First-principles data

La2ZrTiO7 [Cmc21], -1% uniaxial strain along [100]
functional: PBEsol
largest Ti–ligand distance in the first coordination shell: 2.318 Å
mean lateral strain ε$_{lat}$: 0.386 %